Simulation summary

- amorphous SiO2 with 4.1 OH per nm²: HSE06 ΔSCF on r2SCAN+rVV10 geometries (remark: its lab check passed, but had no case like this; one small patch, and a learned potential made the glass; the surface is metastable, as it has a lower form) Si 2p3/2 core-electron binding energy (CEBE) in the slab interior at ~5 Å depth, referred to vacuum and anchored to one measured line 108.91 eV, O 1s core-electron binding energy (CEBE) in the slab interior at ~5 Å depth, referred to vacuum and anchored to one measured line 538.17 eV
- Ga₂O₃ (space group C2/m), monoclinic β-gallia structure with a > c > b and β = 104°, tensile loading in the [100] direction, all other stresses zero: DFT-r2SCAN elastic strain energy per atom under a tensile strain of 11.2% 53.6 meV per atom, elastic strain energy per atom under a tensile strain of 12.5% 62.3 meV per atom
- amorphous InGaZnO_x (In/Ga/Zn molar ratio 3/2/1), Ga atom (bonded to 4 O; to 5 O without the defect; 2.41 Å from the defect) at an O vacancy (charge 0; the missing O was bonded to 2 In and 2 Ga; nearest metals In at 2.1 Å, In at 2.1 Å, Ga at 2.1 Å, Ga at 2.4 Å and In at 3.5 Å): HSE06 on r2SCAN geometries (remark: such values missed their lab check; a learned potential made the glass) ⁷¹Ga NMR quadrupolar coupling parameter C_Q 28.6 MHz
- a-InGaZnO₄, O atom (bonded to 2 In, 1 Ga and 1 Zn; 3.27 Å from the defect) at an O vacancy holding one H (charge +1; as H on metal; the missing O was bonded to 3 In and 1 Zn; nearest metals In at 2.1 Å, In at 2.3 Å, In at 2.4 Å, Zn at 2.4 Å and Zn at 3.0 Å): HSE06 on r2SCAN geometries (remark: such values missed their lab check; a learned potential made the glass) electric quadrupole coupling constant C_Q of the O-17 nucleus -3.05 MHz
- a shorted capacitor of polar (Pca21) Hf0.5Zr0.5O2 (001) between Ti-ended TiN(111) electrodes, 8 cation planes thick, ordered alloy, rock-salt TiN strained to fit the film, abrupt single-domain model, polarization counted from cubic fluorite, with 1 O added for each outermost cation at its top interface, polarized away from the top interface: PBEsol with a finer k-mesh on r2SCAN+rVV10 geometries (remark: not checked against measurements; the film became distorted at an interface; the reference film became distorted at an interface; includes any change in the interface's reconstruction) relative formation energy ΔEf (stoichiometric interface as zero, O₂ reservoir at 0 K, uncorrected) -4.82 eV per O added
- pristine Ru(0001), ordered monolayer of the alkyne C6H10 (R-C≡CH → RCC* + ½ H2, R = butyl), Γ = 3.97 molecules nm⁻², 1/cell: optB88-vdW on rev-vdW-DF2 geometries (remark: not checked against measurements) grafting energy per molecule from the vapour onto the ungrafted surface (favourable when negative) -2.72 eV
- dissociation of adsorbed HCN into adsorbed CN and H on the Co/Si-terminated CoSi₂(110) surface: harmonic transition-state theory on RPBE//rev-vdW-DF2 log10(kf/s⁻¹) at 200 °C 4.1, log10(kf/s⁻¹) at 300 °C 5.7, log10(kf/s⁻¹) at 400 °C 6.8, log₁₀(k_−1/s⁻¹), reverse step, per site with θ = 1 for each reacting adsorbate, T = 300 °C 8.1, common logarithm of the reaction probability per molecule striking the surface from the gas at 300 °C -5.0
- H-terminated Si(100)-(2×1), one H per dimer atom, etch step (*Si)2(*SiH)SiH + H2O(g) → (*Si)(*SiH)SiH(OH) + *SiH (H2O breaking the Si-Si back bond), surface unit cell of 1.18 nm²: HSE06-D3(BJ)//r2SCAN+rVV10 (remark: r2SCAN+rVV10 missed its lab check on barriers) forward activation barrier starting from the adsorbed reactant 1.59 eV, energy of the TS referenced to the separated reactants 1.36 eV, Eb,rev 1.29 eV, Ea,overall (largest rise from any state to a later one) 1.59 eV